Computed values

With ωB97M-V/SMD//B3LYP-D4, we obtain for F⁻-induced Al–N bond scission in the AlN model cluster AlF₂(H₂O)-NHAl(OH)₂(H₂O) in water (3 further explicit waters, etchant at 1 mol/L, a path on which the metal first binds the new group) (remark: this method missed its lab check; the change with temperature is unreliable; the metal has fewer neighbors than in many solids, so may react far more easily than its film; the metal may hold too few waters; ωB97M-V's barriers on metals are below measured ones; forms with a further bridge, which can be much lower, were left out) a largest free energy barrier at 80 °C measured from the reactants or any preceding minimum of 49.3 kJ mol⁻¹ and a log10 of the per-bond transition state theory rate in s⁻¹ at 80 °C in 1 M etchant of 5.6.
Calculations on the attack of H₃PO₄(aq) that breaks the Si–N bond of Si(NHSiH₃)₂(NH₂)-NH₂ (a cluster representing silicon nitride) (3 further explicit waters, etchant at 1 mol/L, associative path) with ωB97M-V/SMD//B3LYP-D4 (remark: this method missed its lab check; the change with temperature is unreliable; rough, as its top isn't a saddle; ωB97M-V's Si-N barriers are far below those from measured etch rates) yield a largest free energy barrier at 80 °C measured from the reactants or any preceding minimum of 24.9 kJ mol⁻¹, a log10 of the per-bond transition state theory rate in s⁻¹ at 80 °C in 1 M etchant of 9.2 and a log10 of the per-bond transition state theory rate in s⁻¹ at 160 °C in 1 M etchant of 7.8.
With ωB97M-V/SMD//B3LYP-D4, we obtain for H₃PO₄-assisted hydrolysis of the Ge–Ge bond in the germanium cluster model GeH(GeH₃)₂-GeH₃ in aqueous solution (3 further explicit waters, etchant at 1 mol/L, direct path with no adduct) (remark: this method missed its lab check; the change with temperature is unreliable; rough, as its top isn't a saddle; ωB97M-V's barriers for Ge and SiGe are far above those from measured etch rates) a largest free energy barrier at 80 °C measured from the reactants or any preceding minimum of 191.2 kJ mol⁻¹, a log10 of the per-bond transition state theory rate in s⁻¹ at 80 °C in 1 M etchant of -15.4, a largest free energy barrier at 160 °C measured from the reactants or any preceding minimum of 205.6 kJ mol⁻¹ and a log10 of the per-bond transition state theory rate in s⁻¹ at 160 °C in 1 M etchant of -11.8.
With ωB97M-V/SMD//B3LYP-D4, we obtain for cleavage of the Si-C bond in SiF₃-C₆H₅ by aqueous OH⁻, a cluster model for as-deposited and plasma-treated low-k dielectrics (3 further explicit waters, etchant at 1 mol/L, associative path) (remark: this method missed its lab check; the change with temperature is unreliable) a largest free energy barrier at 80 °C measured from the reactants or any preceding minimum of 133.4 kJ mol⁻¹ and a log10 of the per-bond transition state theory rate in s⁻¹ at 80 °C in 1 M etchant of -6.9.
Calculations on the aqueous cleavage of the Si-C bond of Si(CH3)(OH)2-CH3 (a cluster model of a low-k organosilicate) by water (3 further explicit waters, in pure water, dissociative path) with ωB97M-V/SMD//B3LYP-D4 (remark: this method missed its lab check; the change with temperature is unreliable) yield a largest free energy barrier at 80 °C measured from the reactants or any preceding minimum of 212.6 kJ mol⁻¹, a per-bond log10 TST rate (rate in s⁻¹) in water alone at T = 80 °C of -18.6, a largest free energy barrier at 160 °C measured from the reactants or any preceding minimum of 226.8 kJ mol⁻¹ and a per-bond log10 TST rate (rate in s⁻¹) in water alone at T = 160 °C of -14.4.
With ωB97M-V/SMD//B3LYP-D4, we obtain for the aqueous cleavage of the B-O bond of B(OH)2-OSi(OH)3 (a cluster model of borosilicate glass) by H3PO4 (1 further explicit water, etchant at 1 mol/L, associative path) (remark: this method missed its lab check; the change with temperature is unreliable) a largest free energy barrier at 80 °C measured from the reactants or any preceding minimum of 61.6 kJ mol⁻¹, a log10 of the per-bond transition state theory rate in s⁻¹ at 80 °C in 1 M etchant of 3.8, a largest free energy barrier at 160 °C measured from the reactants or any preceding minimum of 78.7 kJ mol⁻¹ and a log10 of the per-bond transition state theory rate in s⁻¹ at 160 °C in 1 M etchant of 3.5.
With ωB97M-V/SMD//B3LYP-D4, we obtain for the aqueous cleavage of the Si-O bond of Si(OSiH3)3-OSiH3 (a cluster model of SiO2) by OH⁻ with N(CH3)4⁺ (3 further explicit waters, etchant at 1 mol/L, its parts already together, associative path) (remark: this method missed its lab check; the change with temperature is unreliable) a largest free energy barrier at 80 °C measured from the reactants or any preceding minimum of 62.7 kJ mol⁻¹ and a log10 of the pseudo-first-order Eyring rate constant per bond in s⁻¹ at 80 °C and 1 mol/L preassociated etchant of 3.6.
With ωB97M-V/SMD//B3LYP-D4, we obtain for F⁻-assisted H₂O₂ oxidation of the Si–H bond in Si(SiH₃)₂F-H in water (Si cluster model) (3 further explicit waters, etchant at 1 mol/L, its parts already together, multistep oxidation) (remark: this method missed its lab check; the change with temperature is unreliable) a Gibbs free energy barrier at 80 °C (largest rise from the reactants or any preceding minimum, including off-path minima) of 89.2 kJ mol⁻¹ and a log10 of the pseudo-first-order Eyring rate constant per bond in s⁻¹ at 80 °C and 1 mol/L preassociated etchant of -0.3.
With ωB97M-V/SMD//B3LYP-D4, we obtain for the reaction of aqueous HF plus H₃O⁺ that breaks the Ti–N bond in a TiF₃-NHTi(OH)₃ cluster representing the oxidized surface of titanium nitride (3 further explicit waters, etchant at 1 mol/L, its parts already together, a path on which the metal first binds the new group) (remark: this method missed its lab check; the change with temperature is unreliable; the metal has fewer neighbors than in many solids, so may react far more easily than its film; the metal may hold too few waters; ωB97M-V's barriers on metals are below measured ones; forms with a further bridge, which can be much lower, were left out) a largest free energy barrier at 80 °C measured from the reactants or any preceding minimum of 46.4 kJ mol⁻¹ and a log10 of the pseudo-first-order Eyring rate constant per bond in s⁻¹ at 80 °C and 1 mol/L preassociated etchant of 6.0.
With ωB97M-V/SMD//B3LYP-D4, we obtain for Hf–O bond cleavage in Hf(OH)₃-OHf(OH)₃ (HfO₂ cluster model) by HF₂⁻ and NH₄⁺ in aqueous solution (3 further explicit waters, etchant at 1 mol/L, its parts already together, a path on which the metal first binds the new group) (remark: this method missed its lab check; the change with temperature is unreliable; the metal has fewer neighbors than in many solids, so may react far more easily than its film; the metal may hold too few waters; ωB97M-V's barriers on metals are below measured ones; forms with a further bridge, which can be much lower, were left out) a largest free energy barrier at 80 °C measured from the reactants or any preceding minimum of 54.7 kJ mol⁻¹ and a log10 of the pseudo-first-order Eyring rate constant per bond in s⁻¹ at 80 °C and 1 mol/L preassociated etchant of 4.8.
With ωB97M-V/SMD//B3LYP-D4, we obtain for H₃PO₄-assisted hydrolysis of the Si–O bond in the SiGe cluster model SiH(GeH₃)₂-OH in aqueous solution (3 further explicit waters, etchant at 1 mol/L, associative path) (remark: this method missed its lab check; the change with temperature is unreliable) a largest free energy barrier at 80 °C measured from the reactants or any preceding minimum of 78.1 kJ mol⁻¹, a log10 of the per-bond transition state theory rate in s⁻¹ at 80 °C in 1 M etchant of 1.3, a largest free energy barrier at 160 °C measured from the reactants or any preceding minimum of 94.7 kJ mol⁻¹ and a log10 of the per-bond transition state theory rate in s⁻¹ at 160 °C in 1 M etchant of 1.5.
With ωB97M-V/SMD//B3LYP-D4, we obtain for Si–Si bond scission in SiF₃-Si(SiH₃)₂GeH₃ (SiGe cluster model) by aqueous F⁻ (3 further explicit waters, etchant at 1 mol/L, associative path) (remark: this method missed its lab check; the change with temperature is unreliable; the vibrations don't confirm a saddle) a largest free energy barrier at 80 °C measured from the reactants or any preceding minimum of 42.8 kJ mol⁻¹ and a log10 of the per-bond transition state theory rate in s⁻¹ at 80 °C in 1 M etchant of 6.5.
Calculations on the aqueous cleavage of the Ge-Ge bond of Ge(OH)-Ge at a corner of a ten-atom cage cut from germanium and capped with H, as on a (111) face (a cluster model of germanium) by F⁻ (3 further explicit waters, etchant at 1 mol/L, direct path with no adduct) with ωB97M-V/SMD//B3LYP-D4 (remark: this method missed its lab check; the change with temperature is unreliable; ωB97M-V's barriers for Ge and SiGe are far above those from measured etch rates) yield a largest free energy barrier at 80 °C measured from the reactants or any preceding minimum of 153.2 kJ mol⁻¹ and a log10 of the per-bond transition state theory rate in s⁻¹ at 80 °C in 1 M etchant of -9.8.
With ωB97M-V/SMD//B3LYP-D4, we obtain for acid hydrolysis of the Si–O bond in the SiO₂ cluster model Si(OH)F₂-OSiH₃ by aqueous H₃O⁺ (1 further explicit water, etchant at 1 mol/L, associative path) (remark: this method missed its lab check; the change with temperature is unreliable; with so few waters the barrier may be far off) a largest free energy barrier at 80 °C measured from the reactants or any preceding minimum of 111.5 kJ mol⁻¹, a log10 of the per-bond transition state theory rate in s⁻¹ at 80 °C in 1 M etchant of -3.6, a largest free energy barrier at 160 °C measured from the reactants or any preceding minimum of 124.9 kJ mol⁻¹ and a log10 of the per-bond transition state theory rate in s⁻¹ at 160 °C in 1 M etchant of -2.1.
Calculations on the aqueous cleavage of the Si-C bond of SiF3-CH2SiH3 (a cluster model of SiC or SiCO) by water (helped by NH3) (3 further explicit waters, etchant at 1 mol/L, associative path) with ωB97M-V/SMD//B3LYP-D4 (remark: this method missed its lab check; the change with temperature is unreliable) yield a largest free energy barrier at 80 °C measured from the reactants or any preceding minimum of 135.4 kJ mol⁻¹ and a log10 of the per-bond transition state theory rate in s⁻¹ at 80 °C in 1 M etchant of -7.2.
Calculations on the wet-etch step in which aqueous H₂PO₄⁻ breaks the Si-O bond of the SiGe oxide model Si(OH)₃-OGe(OH)₃ (3 further explicit waters, etchant at 1 mol/L, associative path) with ωB97M-V/SMD//B3LYP-D4 (remark: this method missed its lab check; the change with temperature is unreliable) yield a largest free energy barrier at 80 °C measured from the reactants or any preceding minimum of 65.4 kJ mol⁻¹, a log10 of the per-bond transition state theory rate in s⁻¹ at 80 °C in 1 M etchant of 3.2, a largest free energy barrier at 160 °C measured from the reactants or any preceding minimum of 84.8 kJ mol⁻¹ and a log10 of the per-bond transition state theory rate in s⁻¹ at 160 °C in 1 M etchant of 2.7.